Computed values

When HfS2:Nb (space group P-3m1) with Nb substituting 11.1% of Hf, [Nb_Hf] = 1.7×10²¹ cm⁻³ (layered bulk, neutral dopants in a periodic supercell, undoped r2SCAN+rVV10 lattice parameters, without SOC) is calculated with HSE06 on r2SCAN+rVV10 geometries (remark: not checked against measurements; its carriers are neither clearly free nor bound), the calculated mean energy of the lowest majority-spin Nb d level in the gap (above the valence band edge) is 1.05 eV, the calculated bottom of the lowest majority-spin Nb d level in the gap (above the valence band edge) is 1.00 eV, the calculated top of the lowest majority-spin Nb d level in the gap (above the valence band edge) is 1.09 eV, the filling of the lowest majority-spin Nb d level in the gap is 80 % and the share on Nb of the lowest majority-spin Nb d level in the gap is 59 %.